- gas-phase dissociative electron attachment e⁻ + InCl(NEtMe) → In(NEtMe)⁻ + Cl: r2SCAN-D4//ωB97X-D3(BJ) (remark: not checked against measurements) thermodynamic energy threshold E_thr at 0 K 2.38 eV
- gas-phase ion-pair formation e⁻ + SiPh(OMe)2 → SiPh(OMe)⁺ + OCH3⁻ + e⁻: PBE0-D3(BJ)//ωB97X-D3(BJ) (remark: not checked against measurements) thermodynamic energy threshold E_thr at 0 K 9.34 eV
- gas-phase dissociative ionization e⁻ + AlMe2Ph → AlMe2⁺ + Ph + 2 e⁻: PBE0-D3(BJ)//ωB97X-D3(BJ) (remark: not checked against measurements) thermodynamic energy threshold E_thr at 0 K 10.04 eV
- gas-phase dissociative ionization e⁻ + Si(OMe)2(OEt) → Si(OMe)(OEt)⁺ + OCH3 + 2 e⁻: PBE0-D3(BJ)//ωB97X-D3(BJ) (remark: not checked against measurements) thermodynamic energy threshold E_thr at 0 K 11.05 eV
- the gas-phase dissociative ionization e⁻ + InMeCl2 → InCl2 + CH3⁺ + 2 e⁻: r2SCAN-D4//ωB97X-D3(BJ) (remark: not checked against measurements) thermodynamic energy threshold E_thr at 0 K 12.55 eV
- dissociative electron attachment to gas-phase IrHF2 yielding IrF2⁻ + H: PBE0-D3(BJ)//ωB97X-D3(BJ) (remark: not checked against measurements) thermodynamic energy threshold E_thr at 0 K 0.17 eV
- electron-induced heterolytic cleavage SnI3 → SnI2⁺ + I⁻ with isomerization of the cation in the gas phase: ωB97M-V//ωB97X-D3(BJ) (remark: not checked against measurements) thermodynamic energy threshold E_thr at 0 K 6.78 eV
- gas-phase SiH3⁺ formation via e⁻ + SeH(SiH3) → SeH + SiH3⁺ + 2e⁻: r2SCAN-D4//ωB97X-D3(BJ) (remark: not checked against measurements) thermodynamic energy threshold E_thr at 0 K 11.45 eV
- gas-phase electron-impact dissociative ionization e + ZrCl(NH2) → Zr(NH2)⁺ + Cl + 2e: CCSD(T)//ωB97X-D3(BJ) (remark: not checked against measurements; a ground state's spin is unsure) thermodynamic energy threshold E_thr at 0 K 11.26 eV
- gas-phase electron-impact dissociative ionization e + CrBr4 → CrBr3⁺ + Br + 2e: PBE0-D3(BJ)//ωB97X-D3(BJ) (remark: not checked against measurements; the double hybrid and the other functionals disagree; a ground state's spin is unsure) thermodynamic energy threshold E_thr at 0 K 11.60 eV
- dissociative electron ionisation of isolated InCl2(NC4H8) (products: InCl2, rearranged NC4H8⁺, 2 e⁻), ligand: pyrrolidino: PBE0-D3(BJ)//ωB97X-D3(BJ) (remark: not checked against measurements) thermodynamic energy threshold E_thr at 0 K 7.44 eV
- gas-phase dissociative ionization e⁻ + HfCl3(SMe) → HfCl3 + SMe⁺ + 2 e⁻: ωB97M-V//ωB97X-D3(BJ) (remark: not checked against measurements) thermodynamic energy threshold E_thr at 0 K 13.05 eV
- gas-phase reaction e + Ir(PH3) → Ir⁺ + PH3 + 2e: PBE0-D3(BJ)//ωB97X-D3(BJ) (remark: not checked against measurements; a ground state's spin is unsure) thermodynamic energy threshold E_thr at 0 K 10.96 eV
- the gas-phase dissociative electron attachment e⁻ + Ti(SiCl3)Cl3 → Ti(SiCl3)Cl2⁻ + Cl: B2GP-PLYP-D3(BJ)//ωB97X-D3(BJ) (remark: not checked against measurements) thermodynamic energy threshold E_thr at 0 K 1.69 eV
- the gas-phase dissociative electron attachment e⁻ + HfCl3(NEt2) → HfCl2(NEt2) + Cl⁻: B2GP-PLYP-D3(BJ)//ωB97X-D3(BJ) (remark: not checked against measurements) thermodynamic energy threshold E_thr at 0 K 1.87 eV
- gas-phase ion-pair formation e⁻ + SiCl3(OMe) → SiCl3⁻ + OCH3⁺ (rearranged) + e⁻: r2SCAN-D4//ωB97X-D3(BJ) (remark: not checked against measurements) thermodynamic energy threshold E_thr at 0 K 9.41 eV
- the gas-phase ion-pair formation e⁻ + FeCpCl(CO)2 → FeCl(CO)2⁺ + Cp⁻ + e⁻: ωB97M-V//ωB97X-D3(BJ) (remark: not checked against measurements) thermodynamic energy threshold E_thr at 0 K 8.54 eV
- Sn⁺ + Cl + 2e⁻ channel of gas-phase SnCl electron ionization: CCSD(T)//ωB97X-D3(BJ) (remark: not checked against measurements) thermodynamic energy threshold E_thr at 0 K 10.94 eV
- the gas-phase ion-pair formation e⁻ + SiH(SiH3)2 → Si(SiH3)2⁺ + H⁻ + e⁻: CCSD(T)//ωB97X-D3(BJ) (remark: not checked against measurements) thermodynamic energy threshold E_thr at 0 K 10.24 eV
- gas-phase ion-pair formation e⁻ + BMeEt → BMe⁺ + C2H5⁻ + e⁻: r2SCAN-D4//ωB97X-D3(BJ) (remark: not checked against measurements) thermodynamic energy threshold E_thr at 0 K 12.03 eV
- gas-phase dissociative electron attachment e⁻ + CH3C≡CH → CH3CC⁻ + H, parent molecule: propyne: PBE0-D3(BJ)//ωB97X-D3(BJ) (remark: not checked against measurements) thermodynamic energy threshold E_thr at 0 K 2.97 eV
- gas-phase ion-pair formation e⁻ + EtNH2 → CH2NH2⁺ + CH3⁻ + e⁻, parent molecule: ethylamine: B2GP-PLYP-D3(BJ)//ωB97X-D3(BJ) (remark: not checked against measurements) thermodynamic energy threshold E_thr at 0 K 9.67 eV
- the gas-phase dissociative ionization e⁻ + C3F8 → C2F5 + CF3⁺ + 2 e⁻, parent molecule: octafluoropropane: r2SCAN-D4//ωB97X-D3(BJ) thermodynamic energy threshold E_thr at 0 K 12.71 eV
- gas-phase dissociative ionization e⁻ + AlH(OtBu) → AlH⁺ + OtBu + 2 e⁻: B2GP-PLYP-D3(BJ)//ωB97X-D3(BJ) (remark: not checked against measurements) thermodynamic energy threshold E_thr at 0 K 11.72 eV
- gas-phase dissociative ionization e⁻ + i-C4H10 → tBu⁺ + H + 2 e⁻, parent molecule: isobutane: PBE0-D3(BJ)//ωB97X-D3(BJ) thermodynamic energy threshold E_thr at 0 K 10.59 eV
- dissociative electron attachment to gas-phase WOS2 yielding WS2⁻ + O: CCSD(T)//ωB97X-D3(BJ) (remark: not checked against measurements; a large triples correction) thermodynamic energy threshold E_thr at 0 K 4.09 eV
- the gas-phase dissociative electron attachment e⁻ + P2H4 → PH2PH + H⁻, parent molecule: diphosphane: PBE0-D3(BJ)//ωB97X-D3(BJ) (remark: not checked against measurements) thermodynamic energy threshold E_thr at 0 K 2.60 eV
- the gas-phase dissociative electron attachment e⁻ + SbMe2(SMe) → SbMe2 + SMe⁻: B2GP-PLYP-D3(BJ)//ωB97X-D3(BJ) (remark: not checked against measurements) thermodynamic energy threshold E_thr at 0 K 0.81 eV
- gas-phase dissociative electron attachment e⁻ + Rh(MeCp) → Rh + MeCp⁻: r2SCAN-D4//ωB97X-D3(BJ) (remark: not checked against measurements; a ground state's spin is unsure; an atom's spin-orbit lowering may be too small) thermodynamic energy threshold E_thr at 0 K 1.52 eV
- the gas-phase dissociative ionization e⁻ + ZnEt2(AsH3) → ZnEt2 + AsH3⁺ + 2 e⁻: PBE0-D3(BJ)//ωB97X-D3(BJ) (remark: not checked against measurements) thermodynamic energy threshold E_thr at 0 K 9.83 eV
- dissociative electron attachment to gas-phase SeHCl yielding SeH⁻ + Cl: r2SCAN-D4//ωB97X-D3(BJ) (remark: not checked against measurements) thermodynamic energy threshold E_thr at 0 K 0.41 eV
- gas-phase dissociative ionization e⁻ + V(O)Me3 → VMe3 + O⁺ + 2 e⁻: B2GP-PLYP-D3(BJ)//ωB97X-D3(BJ) (remark: not checked against measurements) thermodynamic energy threshold E_thr at 0 K 20.97 eV